monoclinic ordered ZrSe1.5S0.5 (Cm), isolated sheet, 1 ML; DFT-LDA; E_f: -1.43 eV atom⁻¹
(110) orthorhombic Ba1 Ge5 surface (Imma), 6.3 Å thick film; rSCAN; work function φ: 4.04 eV
tetragonal bismuth oxyselenide (Bi2O2Se) (I4/mmm), neutral vacant bismuth site, 25-atom host supercell; DFT (PBEsol); average outward displacement of the defect's nearest neighbors: 0.150 Å; maximum atomic displacement in the host lattice: 0.152 Å
Td-tungsten ditelluride, isolated sheet, 1 ML; DFT-LDA (remark: doubtful: it includes the strain energy of another functional's geometry); E_f: -0.06 eV atom⁻¹
(11-20) trigonal Ge3 Si2 Sn1 surface (P3m1), H-terminated 8.1 Å slab; DFT (PBEsol); surface formation energy with respect to the bulk and H2 molecules: 0.232 J m-2
trigonal ordered RbTe0.5S0.5 (P3), bromine atom occupying a tellurium lattice site (site 3 of 3), substitution level 1/9; PET-OMat-S (machine-learned potential); substitutional energy: -1.56 eV
Pb3Se2Te (C2/c), (010) surface, 19.8 Å film; AM05 (remark: doubtful: it includes the strain energy of another functional's geometry); E_surf: 0.36 J m-2
monoclinic zinc metaphosphate (ZnP2O6) (C2/c), (001)-oriented surface, 9.5 Å thick film; DFT (PBE); mean distance to the closest neighbouring atom: 1.586 Å; geometric slab thickness excluding atomic radii: 9.759 Å; smallest interatomic separation: 1.480 Å
rhombohedral aluminum oxide (Al2O3) (R3m), neutral vacant oxygen site (site 1 of 3), oxygen-rich, 35 atoms/cell; DFT-LDA (remark: doubtful: it includes the strain energy of another functional's geometry); formation enthalpy: 6.42 eV
(010) orthorhombic Ge1 Si4 Sn1 surface (Imm2), H-terminated 4.0 Å slab; DFT (PBE); surface formation energy with respect to the bulk and H2 molecules: 0.189 J m-2
(001) delta-hafnium nitride surface, 11.3 Å thick film; WC+SOC; average DOS within approximately ±0.2 eV of the Fermi level: 0.308 states/eV per atom
orthorhombic Bi1 Br2 O2 Sb1 (Imma); PBE+D3(BJ); hole effective mass (harmonic mean over directions): 1.267 m_e; modulus of rigidity (Hill average): 24.23 GPa; E_VRH: 60.57 GPa; maximum zone-centre phonon frequency ω_max of the modelled cell: 489.5 cm⁻¹; BiOBr–SbOBr mixing energy (P4/nmm endmembers as reference): -14.30 meV/atom; Voigt-Reuss-Hill Poisson ratio ν_VRH: 0.250
monoclinic Ge1 Hf1 O6 Si1 (P2); DFT (PBEsol); computed electronic band gap: 4.45 eV
(100) tetragonal Fe1 Ge2 Pd1 Sr1 surface (I-4m2), 4.2 Å thick film; DFT (PBEsol); net spin moment: 0.44 Bohr magnetons per atom
(11-20) trigonal ordered Cd0.25Zn0.75O surface (P3m1), 8.2 Å thick film; PBE+D3(BJ); conduction band minimum below the vacuum level: 4.85 eV
ruthenium (Ru), (0001)-oriented surface, 8.5 Å thick film; LDA (VWN) (remark: doubtful: it includes the strain energy of another functional's geometry); E_surf: 3.23 J m-2